Simulation summary

r²SCAN+rVV10 gives the (101) surface plane of Ge1 Sc4 Te4 in C2/m, #12 (outermost layer ScTe2 (out of Ge1 Sc4 Te4), subsurface Sc3GeTe2 (out of Ge1 Sc4 Te4) and Ge1 Sc4 Te4) a surface energy σ of 0.7 J/m².

r²SCAN predicts that the (001) surface plane of Cr1 Rh2 Te4 in C2/m, #12 (outermost layer Te, subsurface Rh) has a surface energy σ of 0.8 J/m².

r²SCAN+rVV10 gives the (100) surface of MgCd7Te8 in F-43m (ending in half a plane of Cd over 4 Te) a surface energy σ of 0.5 J/m².

r²SCAN gives the (110) surface of TmBe13 in Fm-3c (ending in Be over 2 Be) a surface energy σ of 2.6 J/m².

r²SCAN predicts that the (011) surface of Mg3TaRh4 in Pmmm (ending in half a plane of MgRh over MgRh and TaRh) has a surface energy σ of 2.0 J/m².

r²SCAN predicts that the (103) surface plane of Ag1 Zr2 in I4/mmm, #139 (outermost layer Ag1 Zr2, subsurface Ag1 Zr2) has a surface energy σ of 1.6 J/m².

r²SCAN predicts that the (103) surface plane of La2 O2 Te1 in I4/mmm, #139 (outermost layer O, subsurface La$_{2}$Te) has a surface energy σ of 0.7 J/m².

r²SCAN predicts that the (101) surface of YbNi2B2C in I4/mmm (ending in half a plane of Yb over Ni) has a surface energy σ of 2.1 J/m².

r²SCAN+rVV10 predicts that the (001) surface plane of Ag2 Be1 Se4 Sn1 in I$\bar{4}$2m, #121 (outermost layer a half-occupied layer of Ag, subsurface 2 Se) has a surface energy σ of 0.5 J/m².

r²SCAN gives the (001) surface plane of Ba3 C1 Cl4 O3 in Pnma, #62 (outermost layer Cl, subsurface Ba) a surface energy σ of 0.4 J/m².

r²SCAN gives the (101) surface of VO(AsO4) in Pnma (ending in O over V) a surface energy σ of 0.5 J/m².

r²SCAN predicts that the (103) surface plane of Ba2 O4 Ta1 in I4/mmm, #139 (outermost layer a half-occupied layer of O, subsurface O and Ba) has a surface energy σ of 0.9 J/m².

r²SCAN+rVV10 predicts that the (021) surface plane of CoC$_{4}$N$_{2}$H$_{4}$Cl$_{2}$ in Cmmm, #65 (outermost layer 0.5 Cl (out of C$_{2}$Cl), subsurface 2 H, C$_{2}$Cl$_{0.5}$ (out of C$_{2}$Cl) and CoN$_{2}$) has a surface energy σ of 0.3 J/m².

r²SCAN gives the (100) surface plane of Ba1 Pt2 in Fd$\bar{3}$m, #227 (outermost layer a half-occupied layer of Pt, subsurface Ba) a surface energy σ of 0.9 J/m².

r²SCAN predicts that the (11-1) surface of LiCaMgSiN3 in C2/m (ending in CaN over LiMg) has a surface energy σ of 1.3 J/m².

r²SCAN predicts that the (112) surface of SrZnF4 in I41/a (ending in F over 2 F) has a surface energy σ of 0.6 J/m².

r²SCAN predicts that the (001) surface plane of B2 C1 Co2 Pr1 in I4/mmm, #139 (outermost layer a half-occupied layer of PrC, subsurface B) has a surface energy σ of 2.0 J/m².

r²SCAN gives the (110) surface of rock-salt ZrC in Fm-3m (ending in half a plane of ZrC over ZrC) a surface energy σ of 2.6 J/m². As measured, ZrC (Fm-3m) has a mean surface energy of 0.9 J/m².

r²SCAN+rVV10 predicts that the (110) surface of LiBa2N in P42/nmc (ending in LiBa over N) has a surface energy σ of 0.3 J/m².

r²SCAN+rVV10 predicts that the (110) surface of chalcopyrite CdGeAs2 in I-42d (ending in As over CdGe) has a surface energy σ of 0.7 J/m².

r²SCAN gives the (01$\bar{1}$2) surface plane of F9 Ir2 Ni1 in P321, #150 (outermost layer a half-occupied layer of NiF, subsurface F) a surface energy σ of 0.7 J/m².

r²SCAN+rVV10 predicts that the (10-12) surface of GeAsTe3 in P-31m (ending in Te over Te, GeAs, Te and Te) has a surface energy σ of 0.3 J/m².

r²SCAN predicts that the (0001) surface plane of Mg2 N2 Sr1 in P$\bar{3}$m1, #164 (outermost layer Mg, subsurface N) has a surface energy σ of 1.1 J/m².

r²SCAN gives the (110) surface plane of orthorhombic perovskite EuNbO$_{3}$ (outermost layer a half-occupied layer of Nb, subsurface O) a surface energy σ of 1.3 J/m².